Computed values

formula  space group  system  measured  theory  remark  total magnetic moment per atom [μB per atom]
CoCd2O3  Cc  -  -  LDA  not the ground state  0.5
orthorhombic Mg4MnSe2Te3  Imm2  -  -  AM05  not the ground state  0.5
FeCoNi2  P4/mmm  +2% biaxial strain in the (001) plane  -  SCAN  -  1.5
triclinic MnScAlS2Se2  P1  -  -  r2SCAN  -  0.7
tetragonal V6Mn4CoPd  I4/mmm  -  -  r2SCAN  doubtful  0.1
HfV2Se4  Imma  -  -  PBEsol  -  0.0
tetragonal MnCuZn6  P4/mmm  ε_biax = -1% in the (001) plane  -  r2SCAN  -  0.4
Zn2VO4  C2/m  -  -  PBEsol+U  -  0.1
trigonal ZrMo3S5Te3  P3m1  -  -  r2SCAN+D3(BJ)  -  0.1
Heusler TiCo2Al  Fm-3m  +1.2% biaxial strain in the (001) plane  unstrained TiCo2Al (L2_1, Fm-3m): saturation moment per atom 0.175 μB  BLYP  -  0.3
Co2NiAl  P4/mmm  -  -  LDA  -  0.6
monoclinic FeCo3Pt2  P2/m  -  -  PBEsol  -  1.4
trigonal TiV2S4Se2  P-3m1  -  -  LDA (VWN)  -  0.1
rhombohedral SrMoF6  R-3  -  -  HSE06  -  0.2
cubic InNbCu4  F-43m  -  -  PBEsol  -  0.2
Hf2CrN  P63/mmc  -  -  r2SCAN  not the ground state  0.6